formula; space group; system; functional; remark; result
Al₅Cu₃Pt₂; P4/mmm, tetragonal; +2.4% [110] uniaxial strain; DFT-r2SCAN; -; calculated band gap 0.0 eV
Al₅PdY; P4/mmm, tetragonal; -; HISS+SOC; -; "density of states within about 0.2 eV of the Fermi level 0.256 states/eV per atom; shear modulus (Hill average) 71.18 GPa; Young's modulus (Hill average) 172.2 GPa; elastic constant C11 214.2 GPa; elastic constant C12 18.68 GPa; elastic constant C13 53.34 GPa"
Cu₃ZnO₄; Pm-3n, cubic; -; DFT-PBEsol; -; volume 10 Å³/atom
Hf₂Ca₃S₇; I4/mmm, tetragonal; -; DFT-PBEsol; -; energy of formation -1.7 eV/atom
Al₃Pu; Pm-3m, cubic; -; DFT-r2SCAN; not the ground state; volume 19 Å³/atom
ZnCoBa₂O₂S₂; P3m1, trigonal; biaxial ε_∥ = +2.4%, (0001) plane; HSEsol; -; net moment 0.4 μB/atom
Zn₃HgS₄; P3m1, trigonal; -; DFT-HSE06; -; mean electron mass 0.18 m_e
Al₄CoNb₂; Cm, monoclinic; -; DFT (LDA); doubtful: it includes the strain energy of another functional's geometry; energy of formation -0.2 eV/atom
Ba2CaF6; I4/mmm; -; DFT-r2SCAN; -; calculated band gap 7.1 eV
LiSb₃O₄F₂; Amm2, orthorhombic; -; DFT-HSE06; -; "mean distance to the nearest neighbour 2.115 Å; lattice constant a 5.164 Å; lattice constant b 5.170 Å"
GaMoO₄; Cmmm, orthorhombic; -; PBEsol+DMFT; -; "largest lasting moment of a d shell in the paramagnet 0.241 μB; largest instantaneous moment of a d shell 1.595 μB; mass enhancement of the quasiparticles 1.223"
Ga2GeS5; Cmcm; -; DFT-PBEsol; -; calculated band gap 0.8 eV